Computed values

| crystal | case | functional | result |
|---|---|---|---|
| an isolated pair of neutral He and As atoms | lowest electronic state found | scalar-relativistic r²SCAN | HOMO eigenvalue at an interatomic distance of 0.07 Å -7.43 eV; HOMO eigenvalue at an interatomic distance of 0.1 Å -7.38 eV; HOMO eigenvalue at an interatomic distance of 0.125 Å -7.29 eV; HOMO eigenvalue at an interatomic distance of 0.15 Å -7.18 eV; HOMO eigenvalue at an interatomic distance of 0.2 Å -7.02 eV; HOMO eigenvalue at an interatomic distance of 0.25 Å -6.96 eV |
| isolated neutral F–Os atom pair | lowest electronic state found | scalar-relativistic r²SCAN | HOMO eigenvalue at an interatomic distance of 1.1 Å -3.21 eV; HOMO eigenvalue at an interatomic distance of 1.2 Å -3.83 eV; HOMO eigenvalue at an interatomic distance of 1.3 Å -4.58 eV; HOMO eigenvalue at an interatomic distance of 1.4 Å -5.24 eV; HOMO eigenvalue at an interatomic distance of 1.5 Å -5.31 eV; HOMO eigenvalue at an interatomic distance of 1.6 Å -5.38 eV |
| isolated neutral Ar–I atom pair | lowest electronic state found | scalar-relativistic r²SCAN | HOMO eigenvalue at an interatomic distance of 0.25 Å -2.87 eV; HOMO eigenvalue at an interatomic distance of 0.3 Å -3.97 eV; HOMO eigenvalue at an interatomic distance of 0.35 Å -3.53 eV; HOMO eigenvalue at an interatomic distance of 0.4 Å -3.06 eV; HOMO eigenvalue at an interatomic distance of 0.45 Å -3.02 eV; HOMO eigenvalue at an interatomic distance of 0.5 Å -3.50 eV |
| an isolated pair of neutral Sr and Hf atoms | lowest electronic state found | scalar-relativistic r²SCAN | HOMO eigenvalue at an interatomic distance of 0.35 Å -3.60 eV; HOMO eigenvalue at an interatomic distance of 0.4 Å -4.16 eV; HOMO eigenvalue at an interatomic distance of 0.45 Å -4.28 eV; HOMO eigenvalue at an interatomic distance of 0.5 Å -4.88 eV; HOMO eigenvalue at an interatomic distance of 0.6 Å -4.85 eV; HOMO eigenvalue at an interatomic distance of 0.7 Å -4.85 eV |